Simulation summary

clean AlAs(110), band of the skeletal bend at C bonded to As and three C (mixed with the C-C stretch of CH3 bonded to C; rock of CH3 bonded to C; the highest in wavenumber of 3 such; 2 modes per cell) at the reacting site after the step AsH2C(CH3)3(g) → AsHC(CH3)3* + H* (at two bonded surface atoms (bare Al and bare As)), simulation cell of 1.4 nm² by rev-vdW-DF2 (remark: not checked against measurements; the product may have lower forms) -> per-cell infrared absorption intensity for light polarized normal to the surface 0.8 km/mol
the reaction cyclo[C(CHCH)CHCHCHCH]* + O* → cyclo[C(CHC)CHCHCHCH]* + OH* on Co(0001) by optB88-vdW//rev-vdW-DF2 (remark: the same calculation in rev-vdW-DF2 missed its lab check; close to its periodic image, so may depend on the cell's size) -> reaction barrier referenced to the separately adsorbed reactants 1.30 eV
the reaction AlCl2I* → AlClI* + Cl* on Al-terminated γ-TiAl(110) by rev-vdW-DF2 -> TS Al···Cl distance (bond cleavage) 3.17 Å, ν_imag of the transition state (magnitude, slab frozen) 61 1/cm, net charge on the adsorbate at the saddle point (Bader partitioning) -1.53 e, ΔZPE‡ (forward) -0.01 eV
gas-phase dissociative ionization e⁻ + AlMe2(OAc) → AlMe2 + OAc⁺ (rearranged) + 2 e⁻ by PBE0-D3(BJ)//ωB97X-D3(BJ) (remark: not checked against measurements) -> thermodynamic energy threshold E_thr at 0 K 13.59 eV
amorphous InGaZnO4, O atom (neighbours Ga at 1.91 Å (which has 4 O), Zn at 1.93 Å (4 O), Zn at 2.13 Å (4 O), In at 2.18 Å (3 O); 2.52 Å from the defect) at an O vacancy (charge 0; the missing O was bonded to 3 In and 1 Zn; nearest metals In at 1.3 Å, In at 2.1 Å, Zn at 2.2 Å, In at 2.9 Å and Ga at 3.0 Å) by LAK on r2SCAN geometries (remark: such values missed their lab check; a learned potential made the glass) -> ¹⁷O NMR quadrupolar coupling parameter C_Q 2.03 MHz, electric field gradient asymmetry parameter 0.67
adsorbed Zn(C2H5)F on W(110) by detailed balance with unit sticking on optB88-vdW//rev-vdW-DF2 (remark: the same calculation in rev-vdW-DF2 missed its lab check on binding energies; an adsorbate has partly split) -> log10(k_des/s⁻¹) at 200 °C -6.2, log10(k_des/s⁻¹) at 300 °C -2.4, log10(k_des/s⁻¹) at 400 °C 0.3
amorphous ternary oxide containing gallium and zinc in a mole ratio of 1 to 1, O atom (bonded to 1 Ga and 2 Zn; 2.88 Å from the defect) at an O vacancy holding two H (charge 0; as two H on metals; the missing O was bonded to 2 Ga and 2 Zn; nearest metals Ga at 1.9 Å, Zn at 2.3 Å, Zn at 2.7 Å, Zn at 3.0 Å and Ga at 3.0 Å) by LAK on r2SCAN geometries (remark: such values missed their lab check; a learned potential made the glass) -> ¹⁷O NMR quadrupolar coupling parameter C_Q 4.18 MHz
the reaction CH3CCH2* → CH2CCH2* + H* on Al-terminated θ-CuAl2(001) by rev-vdW-DF2 (remark: this method missed its lab check) -> transition-state energy relative to the adsorbed reactant 1.50 eV
two-atom system of uncharged Mg and Ta in free space, ΔE = E_pair − ΣE_atom, lowest electronic state identified by scalar-relativistic r2SCAN (remark: not checked against measurements; lacks spin-orbit coupling, which matters here) -> V(r = 0.9 Å) 161.5 eV, V(r = 1 Å) 107.1 eV, V(r = 1.1 Å) 70.87 eV, V(r = 1.2 Å) 47.07 eV, V(r = 1.3 Å) 31.74 eV, V(r = 1.4 Å) 21.65 eV
gaseous OsOCl, name: chlorooxoosmium by binary-encounter-Bethe (BEB) theory on Hartree-Fock orbitals with an ωB97M-V threshold (remark: not checked against measurements; Hartree-Fock's electronic state may differ from DFT's) -> peak electron-impact total ionization cross section (TICS) 8.91 Å², electron energy E_max at peak ionization cross section 80 eV
amorphous 2:1:1 indium-gallium-zinc oxide, O atom (bonded to 2 In and 1 Zn; 3.39 Å from the defect) at an O vacancy (charge 0; the missing O was bonded to 4 In; nearest metals In at 1.7 Å, In at 1.9 Å, In at 2.4 Å, In at 2.7 Å and In at 3.6 Å) by HSE06 on r2SCAN geometries (remark: such values missed their lab check; a learned potential made the glass) -> ¹⁷O NMR quadrupolar coupling parameter C_Q -3.37 MHz
SiMe3(NEt2) adsorbed on TiN(111), with a full layer of O in the places of the next N, coverage 1.08 per nm², intact by rev-vdW-DF2 (remark: not checked against measurements; an idealized termination; a bond of the surface opens) -> binding energy to the surface (negative if bound) -1.07 eV